formula  space group  system  theory  remark  result  lab value
rutile hafnia  -  -  DFT-PBEsol  -  ΔE_f -3.63 eV/atom  HfO2 (phase not stated): formation enthalpy = -271 kcal/mol (298 K)
marcasite-type RuAs2  Pnnm  (010) surface, 6.2 Å film  DFT-r2SCAN  -  ionization energy 5.07 eV  -
tetragonal BaCu2Se2  I4/mmm  neutral Se self-interstitial (Se_i), 25-site supercell, all Δμ = 0 relative to the elemental phases  PET-MAD-S 1.6+D3(BJ) (machine-learned potential)  -  energy of formation 1.77 eV  -
Cd2Zn5O7  R3m  N substituting for O (site 5 of 7), 14.3% N  DFT-r2SCAN  doubtful  total spin moment per cell 0.356 μB; max. atomic spin moment m_s 0.178 μB  -